First-principles data

Q: What does DFT (PBEsol) give for the Σ83 (735)[11-2] symmetric tilt grain boundary in diamond-cubic Ge (remark: not checked against measurements; may depend on the cell's size)?
A: The E_GB is 0.663 J m⁻².

Q: What does LAK on r²SCAN geometries give for an O atom (neighbours Ga at 1.87 Å (which has 4 O), In at 2.14 Å (5 O), In at 2.14 Å (4 O); 2.34 Å from the defect) at an O vacancy (charge +1; the missing O was bonded to 2 In and 1 Ga; nearest metals Ga at 1.7 Å, In at 1.9 Å, In at 2.7 Å, Ga at 3.1 Å and Ga at 3.3 Å) in amorphous In-Ga oxide (In:Ga = 1:1) (remark: not checked against measurements; a learned potential made the glass; this form is never the stable one in HSE06)?
A: The ¹⁷O isotropic hyperfine coupling constant is -48.4 MHz, the ¹⁷O hyperfine principal value (smallest in magnitude) is -35.5 MHz, the principal value of A(¹⁷O) with the second-largest magnitude is -35.8 MHz and the oxygen-17 principal hyperfine parameter A of largest magnitude is -73.8 MHz.

Task: estimate the PBEsol ΔSCF on r²SCAN geometries result for an O substitutional on N neighboring a F interstitial in hexagonal gallium(III) nitride (charge 0, atom: O with 3 Ga at 1.86 to 1.96 Å and 1 F at 2.22 Å, part of the defect) (remark: such values missed their lab check).
Answer: O 1s core-level binding energy shift relative to substitutional O on the N site in charge state +1 -1.43 eV

Task: estimate the r2SCAN meta-GGA result for an O atom (bonded to 3 In; 2.92 Å from the defect) at an O vacancy holding one H (charge -1; as H on metal; the missing O was bonded to 3 In and 1 Zn; nearest metals In at 1.7 Å, Zn at 2.1 Å, In at 2.5 Å, In at 2.6 Å and In at 3.4 Å) in a-In–Ga–Zn–O with cation ratio In:Ga:Zn = 5:1:3 (remark: such values missed their lab check; a learned potential made the glass; it may ionize in a larger cell; metals trap two of the electrons, and in HSE06 such forms are almost never as stable as charge +1).
Answer: ¹⁷O quadrupole coupling C_Q (eQV_zz/h) 4.64 MHz and quadrupole asymmetry parameter η 0.66

Q: What does ωB97M-V//ωB97X-D3(BJ) give for gaseous HfCl (name: hafnium monochloride) (remark: not checked against measurements; includes a large, rough spin-orbit shift)?
A: The adiabatic electron affinity EA_ad is 0.33 eV and the VDE (anion) is 0.44 eV.

Q: What does r²SCAN (VASP) give for Sb on As's site at the coherent twin boundary on (111) in BAs [F-43m] (a rotation twin, charge 0, relative to its site in the bulk) (remark: not checked against measurements)?
A: The E_seg (hexagonal stacking, 1.1 Å from the fault midplane toward the cation face) is -0.065 eV, the relative energy of the site in a cubic-stacked layer 1.7 Å from the fault centre towards the anion-terminated face is -0.026 eV, the E_site at d = 3.8 Å from the fault center (cation-face side, cubic layer) is -0.003 eV, the relative energy of the site in a cubic-stacked layer 4.5 Å from the fault centre towards the anion-terminated face is 0.000 eV and the E_site at d = 6.6 Å from the fault center (cation-face side, cubic layer) is -0.001 eV.

Q: What does DD-RSH-CAM give for a Pd substitutional on Si in 3C-silicon carbide [F-43m, no. 216]?
A: The zero-phonon line energy E_ZPL for capture of an electron by the defect with charge +1 is 1.30 eV, the Franck–Condon relaxation energy on electron trapping by the +1 charge state is 0.29 eV, the mean phonon energy E_ph for capture of an electron by the +1 charge state is 85 meV, the Huang–Rhys factor S (lower bound, electron capture, q = +1) is 3.4, the classical ΔE_b for nonradiative electron capture at charge +1 is 0.86 eV and the emission peak energy for radiative electron capture in charge state +1 is 1.00 eV.

Task: estimate the r2SCAN meta-GGA result for Pd on Si's site in Si2ON2 [Cmc21] (remark: this charge state isn't settled).
Answer: nearest-neighbor Pd-O distance (charge state 0) 1.95 angstrom, Δr(Pd) from the lattice site, q = 0 0.37 angstrom, nearest-neighbor Pd-N distance (charge state -2) 1.97 angstrom and Δr(Pd) from the lattice site, q = -2 0.57 angstrom